TASK predicts that N-decorated O vacancy near the interface of amorphous Al2O3 on amorphous InGaZnO4 (0.2 Å into the amorphous InGaZnO4 from interface 1) (remark: one site in one model; shallow levels aren't counted; includes a wider rearrangement of the stack) has an equilibrium charge state for E_F = E_VBM of a-InGaZnO4 of 4 e and a stable charge state with the Fermi level at the conduction band minimum of a-InGaZnO4 of -1 e.
hybrid DFT (HSE06) gives W on Ga's site with added H near the interface of amorphous SiO2 on amorphous InGaZnO4 (6.1 Å into the amorphous InGaZnO4 from interface 1) (remark: one site in one model; shallow levels aren't counted; the passivant doesn't stay bonded at the defect; includes a wider rearrangement of the stack) an equilibrium charge state for E_F = E_VBM of a-InGaZnO4 of 4 e and a stable charge state with the Fermi level at the conduction band minimum of a-InGaZnO4 of 3 e.
TASK gives an O vacancy near the interface of amorphous HfO2 on amorphous InGaZnO4 (4.0 Å into the amorphous InGaZnO4 from interface 1, at a site bonded to 3 Ga) (remark: one site in one model; shallow levels aren't counted; includes a wider rearrangement of the stack; a lower structure may be missing) an equilibrium charge state for E_F = E_VBM of a-InGaZnO4 of 2 e and a stable charge state with the Fermi level at the conduction band minimum of a-InGaZnO4 of 0.00 e.